r2SCANh gives WSi15C16 (I-43m) a formation energy of -0.17 eV per atom.
DFT (r2SCAN) predicts that Mg3Zn12SnS16 (I-43m) has a high-frequency dielectric constant ε_∞ (r2SCAN) of 5.35.